A surface Sn atom (bonded to 5 O, and to O of the adsorbate; 1.5 Å below the adsorbate-free surface's top heavy atom; one of 2 alike) beside reacted hexafluoroacetylacetone (enol) (split into C5HF6O2 (on Sn) and H (on O)) on bare rutile-phase SnO2 (110) substrate (surface coverage 0.78 nm⁻²) was studied in r2SCAN+rVV10 (remark: other products may be lower), where its length of the shortest tin–oxygen bond equals 2.04 Å, its length of the longest tin–oxygen bond equals 2.07 Å and its Sn–O(ads) bond length equals 2.11 Å. Within r2SCAN, substitutional Ti at a Si site of the coincidence interface joining Si-terminated NiSi2(111) to O-terminated alpha-quartz SiO2(0001) (one solute atom per 0.88 nm², with SiO2 strained 2.4% and 2.4% to fit a 7:4 surface-cell match at 19.1° rotation) (remark: this method missed its lab check; an idealized interface, with no sites tried inside the SiO2; the partner has distorted; the conductor would break within itself first; the bare oxygen-rich face may have a lower form) is found to have a Rice-Wang ΔW_sep per solute, solute retained on the cleaved NiSi2 surface (< 0 embrittling) of -0.35 eV and a change in interfacial work of separation ΔW_sep per area, solute on the NiSi2 side after fracture of -0.06 J/m^2.